First-principles data

Crystal	System	Theory	Remark	Result
slab of Si(100)-(2×1) with each dimer atom capped by one H and HCl subsequently added at an areal density of 3.4 nm⁻²	recoil ejection of H from the surface, outward normal impulse on the hydrogen atom, bound to 1 surface silicon atom and recessed 2.10 Å from the highest atom, recoil energy 3.711 eV, one trajectory in a 1.18 nm² cell at 0 K	r²SCAN molecular dynamics	-	kinetic energy of the H along the normal (at 2.14 fs) 2.59 eV; kinetic energy of the H along the normal (at 4.96 fs) 1.14 eV; kinetic energy of the H along the normal (at 9.23 fs) 0.49 eV; kinetic energy of the H along the normal (at 15.25 fs) 0.25 eV; kinetic energy of the H along the normal (at 22.88 fs) 0.16 eV; kinetic energy of the H along the normal (at 33.13 fs) 0.12 eV
calcium- and hafnium-codoped wurtzite Al0.67Sc0.33N, with 4.17% and 4.17% of cation sites occupied, respectively	zero pressure, one Al28Sc16Hf2Ca2N48 SQS	r²SCAN+rVV10	-	longitudinal sound speed along c at open circuit 8.10 km/s
Nb_Si in IrSi(011) (Si-terminated, top-plane site)	indexed with b < a < c	rev-vdW-DF2	-	height of Nb above the clean surface's top atoms 0.47 Å; displacement of Nb from the lattice site 0.49 Å; distance from Nb to the nearest Ir 2.52 Å; distance from Nb to the nearest Si 2.83 Å; Bader charge of Nb 1.19 e; largest displacement of a host atom 0.19 Å
bare Ir(111) slab	Cl atom (in Cl3W; bonded to W) of the adsorbed product of the step WCl4* → WCl3* + Cl* (earlier: WCl5 dissociates at its bond to Cl), adsorption density 0.98 nm⁻²	PBEsol ΔSCF on r²SCAN+rVV10 geometries	not checked against measurements; the product may have lower forms; a charge-transfer final state, so the main line may lie higher	core-level Cl 2p3/2 binding-energy shift (relative to Cl bonded to H in gaseous HCl, after adding the adsorbate-free surface's work function) -3.89 eV